W7Al (space group Im-3m) was studied in r²SCAN, where its mass density equals 17.36 g/cm³, its E_coh equals 7.33 eV per atom and its D(EF) equals 0.847 per eV per atom.